DFT results

Zr3Pd3PtAs4 (Cm)
functional: HSE06
excess enthalpy over a mechanical mixture of I-42m Zr$_3$Pt$_4$As$_4$ and I-42m Zr$_3$Pd$_4$As$_4$: -0.243 meV/atom

Zr$_3$PdPt$_3$As$_4$ (#8)
functional: HISS
remark: doubtful: it includes the strain energy of another functional's geometry
excess enthalpy over a mechanical mixture of I-42m Zr$_3$Pt$_4$As$_4$ and I-42m Zr$_3$Pd$_4$As$_4$: -1.570 meV/atom